B3LYP-D4/C-PCM gives the first intermediate in the aqueous cleavage of the Si-N bond of SiF3-NHSiH3 (a cluster model of silicon nitride) by HF2⁻ (1 further explicit water, etchant at 1 mol/L, associative path; at this point: adduct) a Si-N distance (bond to the leaving group) of 1.714 Å. DFT (r2SCAN) gives a Zn atom (bonded to 4 O; 3.79 Å from the defect) at interstitial H (charge +1; as a hydroxyl; nearest metals In at 2.4 Å, Zn at 2.4 Å, In at 2.7 Å, Zn at 2.7 Å and In at 2.7 Å) in amorphous In-Zn oxide (In:Zn = 1:1) (remark: such values missed their lab check; a learned potential made the glass) a quadrupole coupling C_Q of ⁶⁷Zn of 23.3 MHz and a field-gradient asymmetry η of 0.57. r2SCAN+rVV10 on rescaled r2SCAN geometries predicts that B trapped at a vacancy of Ti in TiSi2 [Cmcm] (B next to 3 Si and 3 Ti, host Si displaced off the lattice sites, including the vacancy's formation, B taken from α-rhombohedral B, removed Ti referred to the pure element) (remark: not checked against measurements) has a solution energy (without zero-point energy) of 4.48 eV. ωB97X-D3(BJ) predicts that an intermediate complex in the ligand exchange TaCl5 + Ga(CH3)3 → Ta(CH3)Cl4 + Ga(CH3)2Cl in the gas phase (singlet, with both the old and the new bonds) has a Ta-Cl distance (bond that the reaction breaks) of 2.50 Å, a Ta-Cl Mayer bond order (bond that the reaction breaks) of 0.65, a Ga-C distance (bond that the reaction breaks) of 2.19 Å, a Ga-C Mayer bond order (bond that the reaction breaks) of 0.43, a Ta-C distance (bond that the reaction forms) of 2.36 Å and a Ta-C Mayer bond order (bond that the reaction forms) of 0.70. harmonic transition-state theory on RPBE//rev-vdW-DF2 predicts that the reaction AlH(CH3)2* → Al(CH3)2* + H* on Al/Ir-terminated IrAl(110) precovered with 2.9 CH2CHCH2 per nm² (1.02 nm² cell) (remark: an earlier saddle may be higher) has a log10 of the forward rate constant in s⁻¹ (200 °C) of -0.7, a log10 of the forward rate constant in s⁻¹ (300 °C) of 1.8, a log10 of the forward rate constant in s⁻¹ (400 °C) of 3.5, a log10 of the backward rate constant in s⁻¹ (300 °C, per site at unit coverages) of 0.9 and a log10 of the reaction probability per collision from the gas (300 °C, if the layer doesn't block it) of -2.3. hybrid DFT (HSE06) predicts that a nearest-neighbor Si_i–Bi_Si pair in c-Si (in its lowest form at each charge) has a transition level above valence band (+1/0) of 0.61 eV, a pressure coefficient of the transition level's height above the valence band (+1/0) of 3 meV/GPa and a pressure coefficient of the transition level's depth below the conduction band (+1/0) of -21 meV/GPa. r2SCAN-D4//ωB97X-D3(BJ) gives the gas-phase dissociative electron attachment e⁻ + Ti(OtBu)4 → Ti(OtBu)3⁻ + OtBu (remark: not checked against measurements) a thermochemical threshold energy at 0 K of 4.21 eV. r2SCAN on HSE06 geometries predicts that a nearest-neighbor Cu_i–La_Hf pair in m-HfO2 (charge +1, spin 1/2, about C1 symmetry, nucleus: Cu with 4 O at 1.91 to 1.92 Å and 2 Hf at 2.56 Å, part of the defect and with the most spin) (remark: not checked against measurements) has a quadrupole coupling eQVzz/h of ⁶³Cu of 9.22 MHz. harmonic transition-state theory on r2SCAN+rVV10//rev-vdW-DF2 predicts that the reaction Co(tmeda)Cl2* → Co(tmeda)Cl* + Cl* on Si-terminated CoSi2(111) precovered with 6.1 I per nm² (1.49 nm² cell, tmeda: tetramethylethylenediamine) (remark: the same calculation in rev-vdW-DF2 missed its lab check on clean surfaces' barriers; the layer rearranges into a higher form than its reference, and a lower one may exist; the search may have missed a lower arrangement of the layer; any barrier to entering the layer is left out; no saddle, and the path may rise further; may be too fast, as any rise to the separated fragments isn't counted) has a log10 of the reaction probability per collision from the gas (300 °C, if the layer doesn't block it) of -7.6. HSE06 on r2SCAN+rVV10 geometries gives (Zn, Si)-codoped w-Al0.75Sc0.25N with Zn on 4.17% and Si on 4.17% of cation sites (stress-free, one quasi-random Al32Sc12Si2Zn2N48 cell, lowest unconstrained path found for polarization reversal in 48 formula units) (remark: not checked against measurements) a switching barrier of 74.0 meV per formula unit. r2SCAN+rVV10//rev-vdW-DF2 gives HCO* → CH* + O* on Al/Ru-terminated RuAl(110) (remark: not checked against measurements; the slab's lower magnetic state isn't used) a reaction energy (each species adsorbed separately) of -1.04 eV. DFT (r2SCAN) gives an O atom (bonded to 3 Ga; 2.90 Å from the defect) at an O vacancy (charge 0; the missing O was bonded to 3 Ga; nearest metals Ga at 1.4 Å, Ga at 1.7 Å, Ga at 2.5 Å, Ga at 3.3 Å and Ga at 3.4 Å) in Ga2O3 in the amorphous state (remark: not checked against measurements; a learned potential made the glass; with the core hole its sign may differ) an initial-state O 1s binding-energy shift (relative to its element's mean in the defect-free film) of 0.37 eV and an initial-state O 1s binding-energy shift (relative to the same atom without the defect) of -0.08 eV.